{"formula": "rhombohedral LaLiAuAg", "sg": "R3m, no. 160", "xc": "DFT-r2SCAN", "density of states within about 0.2 eV of the Fermi level [states/eV per atom]": 0.790, "mean Fermi velocity [10⁵ m/s]": 2.929, "Drude plasma energy (mean over directions) [eV]": 3.142, "Drude plasma energy (in the basal plane) [eV]": 3.320, "Drude plasma energy (along c) [eV]": 2.751, "resistivity times mean free path, ρλ (mean over directions) [10⁻¹⁶ Ω m²]": 17.33}
{"formula": "tetragonal Y₂CoZnC", "sg": "P4/mmm, no. 123", "xc": "DFT-r2SCAN", "resistivity from phonons at 300 K (in the basal plane) [μΩ cm]": 44.93, "resistivity from phonons at 300 K (along c) [μΩ cm]": 17.20, "electron-phonon coupling constant λ": 0.458, "electrons' mean free path at 300 K [nm]": 4.977}
{"formula": "hexagonal KAgF₂", "sg": "P6₃/mmc, no. 194", "xc": "r²SCAN+D4", "calculated band gap [eV]": 2.10}
{"formula": "monoclinic ordered Cs₀.₄Li₀.₆At", "sg": "C2/m, no. 12", "case": "biaxial ε_∥ = +1.2%, (100) plane", "xc": "DFT-HSE06", "calculated smallest direct gap [eV]": 3.729, "energy relative to the unstrained cell [meV/atom]": 0.388, "mean in-plane stress, positive in tension [GPa]": 0.141}
{"formula": "hexagonal Ga₂C", "sg": "P6₃/mmc, no. 194", "xc": "DFT-HSE06", "formation energy [eV per atom]": 0.45}
{"formula": "InCrO2", "sg": "R-3m", "case": "+1.5% biaxial strain in the (11-20) plane, other dimensions held", "xc": "DFT-r2SCAN", "mean distance to the nearest neighbour [Å]": 2.081, "shortest distance from In to its first shell of neighbours [Å]": 2.292, "longest distance from In to its first shell of neighbours [Å]": 2.292}
{"formula": "Li2CuBi", "sg": "Cmcm", "xc": "DFT-r2SCAN", "remark": "without LO-TO splitting", "highest zone-center phonon [cm⁻¹]": 344}
{"formula": "CeCuOS", "sg": "P4/nmm", "xc": "WC", "density of states within about 0.2 eV of the Fermi level [states/eV per atom]": 1.451, "spin polarisation near the Fermi level [%]": 95.05, "largest spin moment on one atom [μB]": 0.833}